{"formula": "Mn2FeCoN4", "sg": "I-4", "xc": "SevenNet-0 (machine-learned potential)", "remark": "without LO-TO splitting", "ω_max(Γ) [cm^-1]": 448}
{"formula": "PtFeTaTi", "sg": "No. 216", "xc": "MACE-MPA-0 (machine-learned potential)", "remark": "without LO-TO splitting", "ω_max(Γ) [cm^-1]": 198}